Computed values

crystal	symmetry	method	average electron effective mass [mₑ]
monoclinic Al2O3	No. 12	r2SCAN	0.41
Rb3CeBi2Te6	C2/m	r2SCAN+rVV10	29.00
monoclinic SnF2	No. 9	r2SCAN+rVV10	0.74
hexagonal YK3Si2O7	No. 194	r2SCAN	0.62
monoclinic CrMgBiO5	No. 14	r2SCAN+U	7.30
orthorhombic ZnLuRbO3	No. 63	r2SCAN	0.39
rhombohedral ordered Cs0.375Rb0.125K0.5Cl	No. 166	r2SCAN+rVV10	0.44
C11H17ClPd	P-1	r2SCAN+rVV10	7.40
triclinic C16H16N2O4	No. 2	r2SCAN+rVV10	2.60
orthorhombic BeP2O6	No. 20	r2SCAN	0.59
monoclinic ordered Sr0.75Ca0.25SnO3	No. 6	r2SCAN	0.39
orthorhombic ordered Mg0.5Cd0.5NpO4	No. 65	r2SCAN	3.90